{"formula": "rhombohedral N2 Nb3(101̄1) surface", "sg": "R3̄c, No. 167", "case": "t_film = 8.7 Å", "xc": "HISS", "workfunction [eV]": 3.2}
{"formula": "hexagonal C2 Se1 Sn1 V4(112̄0) surface", "sg": "P6̄m2, No. 187", "case": "t_film = 7.7 Å", "xc": "DFT (PBEsol)", "workfunction [eV]": 4.3}
{"formula": "CoAu2AgIn", "sg": "P3m1", "case": "(11-20) surface, 6.5 Å film", "xc": "r2SCAN meta-GGA", "remark": "doubtful: the cells may differ in a second way, such as a distortion that only some of them made, so their differences needn't come from the stated change", "workfunction [eV]": 4.4}
{"formula": "hexagonal Pd1 Sb1 Sr1(112̄0) surface", "sg": "P6̄m2, No. 187", "case": "t_film = 4.5 Å", "xc": "r²SCAN+D3(BJ)-ATM+SOC", "workfunction [eV]": 4.1}